Calculated properties

r2SCAN meta-GGA run on PtAg6Au12 (space group R-3) finished: electrons per atom (filled shells, Pt 5d) = 9.3, band centre from the Fermi level (filled shells, Pt 5d) = -2.34 eV, electrons per atom (filled shells, Ag 4d) = 9.9, band centre from the Fermi level (filled shells, Ag 4d) = -4.60 eV, electrons per atom (filled shells, Au 5d) = 9.8, band centre from the Fermi level (filled shells, Au 5d) = -4.30 eV
r2SCAN+U+rVV10 run on Cl3InMn (space group C2/m, monoclinic) finished: volume = 27.9 Å³/atom
r2SCAN meta-GGA run on Ir3Zn5 (space group I4/mmm, tetragonal) finished: permittivity at 633 nm (ε1) = -7.5, permittivity at 633 nm (ε2) = 19
r2SCAN+rVV10 run on cesium hexachlororhenate (space group Fm-3m, cubic) finished: sizes of spin moments (with spin-orbit coupling, Re) = 1.79 μB